Computed values

We ran r2SCAN with spin–orbit coupling on Bi1 Cr1 Se2 in No. 166 and found that its magnetic anisotropy constant is 0.80 MJ/m³ and its magnetic anisotropy energy is 0.49 meV per magnetic atom.

We ran r2SCAN with spin–orbit coupling on Ni14 P1 Si1 in No. 123 and found that its magnetic anisotropy constant is -0.42 MJ/m³ and its magnetic anisotropy energy is -0.037 meV per magnetic atom.

We ran r2SCAN with spin–orbit coupling on As1 Mn1 Ni14 in No. 123 and found that its magnetic anisotropy constant is -0.14 MJ/m³ and its magnetic anisotropy energy is -0.010 meV per magnetic atom.

We ran r2SCAN with spin–orbit coupling on Sc2CoPt in P4/mmm and found that its magnetic anisotropy constant is -7.54 MJ/m³ and its magnetic anisotropy energy is -3.2 meV per magnetic atom.

When Ni5Pt2Ga2 in C2/m is calculated with r2SCAN with spin–orbit coupling, the magnetic anisotropy constant is 0.80 MJ/m³, the magnetic anisotropy energy is 0.18 meV per magnetic atom, the magnetic anisotropy field is 8.9 T, the magnetic hardness parameter is 4.41 and the bound on the energy product is 10 kJ/m³.

When Co10 V2 Y1 in No. 71 is calculated with r2SCAN with spin–orbit coupling, the magnetic anisotropy constant is 0.90 MJ/m³, the magnetic anisotropy energy is 0.090 meV per magnetic atom, the magnetic anisotropy field is 2.1 T, the magnetic hardness parameter is 0.98 and the bound on the energy product is 235 kJ/m³.

We ran r2SCAN with spin–orbit coupling on eldfellite-type NaV(SO4)2 and found that its magnetic anisotropy constant is 0.030 MJ/m³ and its magnetic anisotropy energy is 0.027 meV per magnetic atom.

When Fe2 Mg1 Pt9 in No. 123 is calculated with r2SCAN with spin–orbit coupling, the magnetic anisotropy constant is -0.32 MJ/m³ and the magnetic anisotropy energy is -0.18 meV per magnetic atom.

When alpha-manganese dioxide is calculated with r2SCAN with spin–orbit coupling, the magnetic anisotropy constant is -0.057 MJ/m³ and the magnetic anisotropy energy is -0.012 meV per magnetic atom.

We ran r2SCAN with spin–orbit coupling on Fe2 Ni5 Rh1 in No. 55 and found that its magnetic anisotropy constant is 0.18 MJ/m³, its magnetic anisotropy energy is 0.015 meV per magnetic atom, its magnetic anisotropy field is 0.34 T, its magnetic hardness parameter is 0.35 and its bound on the energy product is 274 kJ/m³.

We ran r2SCAN with spin–orbit coupling on Co1 In1 Y2 in No. 123 and found that its magnetic anisotropy constant is -0.13 MJ/m³ and its magnetic anisotropy energy is -0.074 meV per magnetic atom.

We ran r2SCAN with spin–orbit coupling on Ca1 La1 Ni10 in No. 47 and found that its magnetic anisotropy constant is 0.56 MJ/m³, its magnetic anisotropy energy is 0.057 meV per magnetic atom, its magnetic anisotropy field is 4.7 T, its magnetic hardness parameter is 2.81 and its bound on the energy product is 18 kJ/m³.